| compound | theory | remark | result |
|---|---|---|---|
| Si(111) covered by NiSi, with Er segregated at the interface | r²SCAN with HSE06 band edges | this method failed its lab check; 4f levels left out | n-type barrier height 0.29 eV; p-type barrier height 0.83 eV |
| Si(100) covered by Ni₂Si, with La segregated at the interface | r²SCAN with HSE06 band edges | this method failed its lab check | n-type barrier height 0.37 eV; p-type barrier height 0.75 eV |
| Pt(001) on BaWO4(001) (scheelite structure) | r²SCAN+rVV10 with HSE06 band edges | - | n-type barrier height 2.67 eV |
| AlGaN₂(000-1) covered by NiAs₂ | r²SCAN with HSE06 band edges | this method failed its lab check | n-type barrier height 2.05 eV; p-type barrier height 2.14 eV |
| Si(100) covered by Ru₂Si, with Ba segregated at the interface | r²SCAN with HSE06 band edges | this method failed its lab check | n-type barrier height 0.18 eV; p-type barrier height 0.94 eV |
| TbZn(111) on SiO₂(101) (I-42d) | r²SCAN+rVV10 with HSE06 band edges | this method failed a lab check: a barrier's change between two metals on one substrate; 4f levels left out | n-type barrier height 2.41 eV; p-type barrier height 5.41 eV |
| Tl(10-10) on AlP(110) | r²SCAN+rVV10 with HSE06 band edges | this method failed a lab check: a barrier's change between two metals on one substrate | n-type barrier height 0.78 eV; p-type barrier height 1.49 eV |
| In₂AsP(001) covered by α-FeSi₂ | r²SCAN with HSE06 band edges | this method failed a lab check: a barrier's change between two contacts on one III–V crystal; this method failed a lab check: a barrier's change between two nitrides or other such compounds on Si or Ge | n-type barrier height -0.10 eV; p-type barrier height 0.85 eV |